Calculated properties

- FeNb₂Ta₃ (Cmmm, #65): MACE-MPA-0 (machine-learned potential) ΔE_f -0.01 eV/atom